DFT results

a-InGaZnO₄, O atom (bonded to 2 In and 1 Zn; 3.59 Å from the defect) at an O vacancy holding one H (charge -1; as H on metal; the missing O was bonded to 1 In, 2 Ga and 1 Zn; nearest metals Ga at 1.8 Å, Ga at 2.1 Å, In at 2.3 Å, Zn at 2.4 Å and In at 3.7 Å)
functional: DFT (r2SCAN)
remark: such values missed their lab check; a learned potential made the glass; metals trap two of the electrons, and in HSE06 such forms are almost never as stable as charge +1
quadrupole coupling C_Q of ¹⁷O: 4.86 MHz
field-gradient asymmetry η: 0.57